Calculated properties

Compound  Space group  Theory  Alloy formation enthalpy from the P63/mmc parent compounds LiS and LiSe [meV/atom]  ω_max(Γ) of the simulation cell [1/cm]
Li2SeS  P63mc  LDA  12.65  342.1